Crystal; Case; Functional; Remark; Result
amorphous InGaZnO4 (cooled at 270 K/ps); "In atom (bonded to 5 O; 3.62 Å from the defect) at an O vacancy holding one H (charge -1; as H on metal; the missing O was bonded to 2 In, 1 Ga and 1 Zn; nearest metals In at 1.9 Å, Ga at 1.9 Å, Zn at 2.0 Å, In at 2.7 Å and Ga at 3.6 Å)"; HSE06 on r²SCAN geometries; "such values missed their lab check, which had only other elements; a learned potential made the glass; it may ionize in a larger cell; metals trap two of the electrons, and in HSE06 such forms are almost never as stable as charge +1; the sign means little, as η is near 1"; indium-115 quadrupolar coupling C_Q 286 MHz
amorphous mixed oxide of indium, gallium and zinc in the atomic proportions 2:1:1; In atom (bonded to 5 O at 2.11 to 2.24 Å) (the lower in coupling of 2 such), defect-free, melt-quenched sample 2; HSE06 on r²SCAN geometries; "such values missed their lab check, which had only other elements; a learned potential made the glass"; indium-115 quadrupolar coupling C_Q -176 MHz
amorphous In-Ga-Zn oxide (In:Ga:Zn = 5:1:6); "In atom (bonded to 5 O; 3.95 Å from the defect) at interstitial H (charge +1; as a hydroxyl; nearest metals Zn at 2.4 Å, Zn at 2.4 Å, In at 2.5 Å, Zn at 2.8 Å and In at 2.9 Å)"; HSE06 on r²SCAN geometries; "such values missed their lab check, which had only other elements; a learned potential made the glass"; indium-115 quadrupolar coupling C_Q 205 MHz
amorphous In-Ga-Zn oxide (In:Ga:Zn = 1:2:1); "In atom (bonded to 5 O and 1 H; to 6 O without the defect; 2.08 Å from the defect) at an O vacancy holding one H (charge +1; as H on metal; the missing O was bonded to 2 In and 1 Ga; nearest metals In at 2.0 Å, In at 2.1 Å, Ga at 3.0 Å, In at 3.3 Å and Zn at 3.3 Å)"; LAK on r²SCAN geometries; "such values missed their lab check, which had only other elements; a learned potential made the glass"; indium-115 quadrupolar coupling C_Q 103 MHz
amorphous In-Ga oxide (In:Ga = 3:1); In atom (bonded to 6 O at 2.10 to 2.48 Å), defect-free, quenched sample 2; LAK on r²SCAN geometries; "such values missed their lab check, which had only other elements; a learned potential made the glass"; indium-115 quadrupolar coupling C_Q 225 MHz
amorphous mixed oxide of indium, gallium and zinc in the atomic proportions 2:1:2; In atom (bonded to 6 O at 2.09 to 2.40 Å), defect-free, melt-quenched sample 3; r²SCAN with semicore states; "such values missed their lab check, which had only other elements; a learned potential made the glass; the sign means little, as η is near 1"; indium-115 quadrupolar coupling C_Q 179 MHz
amorphous mixed oxide of indium, gallium and zinc in the atomic proportions 3:1:2; "In atom (bonded to 6 O; 3.43 Å from the defect) at interstitial H (charge -1; as H on metal; nearest metals Ga at 1.8 Å, In at 1.8 Å, Zn at 2.9 Å, In at 3.0 Å and In at 3.3 Å)"; r²SCAN; "such values missed their lab check, which had only other elements; a learned potential made the glass; usually not the lowest form at this charge"; "indium-115 quadrupolar coupling C_Q -126 MHz; quadrupole asymmetry parameter η 0.81"
amorphous In-Ga-Zn oxide (In:Ga:Zn = 10:1:1); In atom (bonded to 6 O at 2.14 to 2.27 Å), defect-free, quenched sample 4; LAK on r²SCAN geometries; "such values missed their lab check, which had only other elements; a learned potential made the glass"; indium-115 quadrupolar coupling C_Q 162 MHz
amorphous In-Zn oxide (In:Zn = 2:1); In atom (bonded to 5 O at 2.06 to 2.24 Å), defect-free, quenched sample 2; LAK on r²SCAN geometries; "such values missed their lab check, which had only other elements; a learned potential made the glass"; indium-115 quadrupolar coupling C_Q -80 MHz
amorphous mixed oxide of indium, gallium and zinc in the atomic proportions 4:2:3; In atom (bonded to 6 O at 2.12 to 2.22 Å), defect-free, melt-quenched sample 6; r²SCAN; "such values missed their lab check, which had only other elements; a learned potential made the glass"; "indium-115 quadrupolar coupling C_Q 110 MHz; quadrupole asymmetry parameter η 0.53"
amorphous mixed oxide of indium, gallium and zinc in the atomic proportions 3:1:1; In atom (bonded to 5 O at 2.07 to 2.16 Å), defect-free, melt-quenched sample 1; r²SCAN; "such values missed their lab check, which had only other elements; a learned potential made the glass"; "indium-115 quadrupolar coupling C_Q 167 MHz; quadrupole asymmetry parameter η 0.22"
a-In₂O₃; "In atom (with a share of the trapped electrons; neighbours O at 2.08, 2.17, 2.22 and 2.25 Å; nearest metal In at 3.04 Å; 1.56 Å from the defect) at an O vacancy (charge 0; the missing O was bonded to 4 In; nearest metals In at 1.6 Å, In at 1.8 Å, In at 2.4 Å, In at 2.5 Å and In at 3.7 Å)"; r²SCAN; "such values missed their lab check, which had only other elements; a learned potential made the glass"; "indium-115 quadrupolar coupling C_Q -168 MHz; quadrupole asymmetry parameter η 0.19"
amorphous In-Ga-Zn oxide (In:Ga:Zn = 5:1:3); In atom (bonded to 6 O at 2.07 to 2.37 Å), defect-free, quenched sample 4; LAK on r²SCAN geometries; "such values missed their lab check, which had only other elements; a learned potential made the glass"; indium-115 quadrupolar coupling C_Q 257 MHz